Computed values

When tetragonal Tl₂CaSi₂ (P4mm, no. 99) ((110) plane strained biaxially by +0.5%) is calculated with DFT-PBEsol, the out-of-plane strain normal to (110) is -0.301 %.

When CePd2Ga2 (P4/nmm) (+1.5% biaxial strain in the (110) plane) is calculated with DFT-PBEsol, the out-of-plane strain normal to (110) is -2.311 %.

When CuMnSb (I-4m2) (+2.25% biaxial strain in the (110) plane) is calculated with DFT-PBEsol, the out-of-plane strain normal to (110) is -2.642 %.

When tetragonal VMg₇ (I4/mmm, no. 139) ((110) plane strained biaxially by +1.2%) is calculated with DFT-PBE, the out-of-plane strain normal to (110) is -1.526 %.

When tetragonal ordered Si₀.₅Ge₀.₂₅Sn₀.₂₅ (P-4m2, no. 115) ((110) plane strained biaxially by -0.5%) is calculated with DFT-r2SCAN, the out-of-plane strain normal to (110) is 0.388 %.

When tetragonal AgNaCl₂ (P4/mmm, no. 123) ((110) plane strained biaxially by +0.8%) is calculated with DFT-PBEsol, the out-of-plane strain normal to (110) is -0.640 %.

We ran DFT-PBE on tetragonal LaSbTe (P4/nmm, no. 129) ((110) plane strained biaxially by +0.8%) and found that its out-of-plane strain normal to (110) is -0.284 %.

We ran DFT-PBEsol on tetragonal HgK₂O₂ (I4/mmm, no. 139) ((110) plane strained biaxially by -3%) and found that its out-of-plane strain normal to (110) is 1.880 %.

When tetragonal TiH₂ ((110) plane strained biaxially by -1%) is calculated with DFT-PBEsol, the out-of-plane strain normal to (110) is 1.431 %.

We ran DFT-PBEsol on tetragonal NbTiSr₂O₆ (P4/mmm, no. 123) ((110) plane strained biaxially by -2.4%) and found that its out-of-plane strain normal to (110) is 1.861 %.

When tetragonal Hf₂SrBaO₆ (P4/mmm, no. 123) ((110) plane strained biaxially by +0.5%) is calculated with DFT-PBEsol, the out-of-plane strain normal to (110) is -0.336 %.

We ran DFT-PBEsol on tetragonal MoGeSi (I4mm, no. 107) ((110) plane strained biaxially by -2.4%) and found that its out-of-plane strain normal to (110) is 0.871 %.

When W3MoGeSi7 (I4mm) (-1.5% biaxial strain in the (110) plane) is calculated with DFT-PBE, the out-of-plane strain normal to (110) is 0.787 %.

When tetragonal Al₂Sc₄GaN₇ (I4mm, no. 107) ((110) plane strained biaxially by +2.25%) is calculated with DFT-PBE, the out-of-plane strain normal to (110) is -1.460 %.

When HfZrSi2O8 (I-4m2) (+1% biaxial strain in the (110) plane) is calculated with DFT-PBE, the out-of-plane strain normal to (110) is -1.160 %.

When tetragonal NbHfPb₂O₆ (P4/mmm, no. 123) ((110) plane strained biaxially by -1.2%) is calculated with DFT-PBEsol, the out-of-plane strain normal to (110) is 1.402 %.

When tetragonal Ag₂BaO₂ (I4₁/amd, no. 141) ((110) plane strained biaxially by +0.5%) is calculated with DFT-PBEsol, the out-of-plane strain normal to (110) is -0.707 %.

When tetragonal Mg₁₄LiSbO₁₆ (P4/mmm, no. 123) ((110) plane strained biaxially by -0.75%) is calculated with DFT-PBEsol, the out-of-plane strain normal to (110) is 0.396 %.

When tetragonal InAlB₂Sb₄ (P-4m2, no. 115) ((110) plane strained biaxially by +2%) is calculated with DFT-PBE, the out-of-plane strain normal to (110) is -2.039 %.

When tetragonal CuBa₂TeO₆ (I4/mmm, no. 139) ((110) plane strained biaxially by +3%) is calculated with DFT-PBEsol, the out-of-plane strain normal to (110) is -2.669 %.

We ran DFT-PBE on tetragonal AlW₂ (P4₂/mnm, no. 136) ((110) plane strained biaxially by +1%) and found that its out-of-plane strain normal to (110) is -0.704 %.

We ran DFT-PBE on tetragonal CoRuTaTi (P4mm, no. 99) ((110) plane strained biaxially by +3%) and found that its out-of-plane strain normal to (110) is -2.886 %.

When NaMnAs (P4/nmm) (+1.2% biaxial strain in the (110) plane) is calculated with DFT-PBEsol, the out-of-plane strain normal to (110) is -0.537 %.

We ran DFT-PBEsol on tetragonal PtCo₆Fe (P4/mmm, no. 123) ((110) plane strained biaxially by +0.75%) and found that its out-of-plane strain normal to (110) is -0.537 %.